Calculated properties

| Compound | Case | Method | Remark | Zr 3d5/2 binding energy (referenced to the vacuum level of the adsorbate-free surface, calibrated to one measured line) [eV] |
|---|---|---|---|---|
| bare monoclinic ZrO2(-111) | surface Zr atom (bonded to 6 O, and to F of the adsorbate; 1.2 Å below the adsorbate-free surface's top heavy atom) beside reacted F2 (split into 2 × F (on Zr)), coverage 0.75 per nm² | HSE06 ΔSCF on r2SCAN+rVV10 geometries | its lab check passed, but had no case like this; its calibration, in a metal, may not carry over; other products may be lower; less sure for a transition metal in a compound | 187.17 |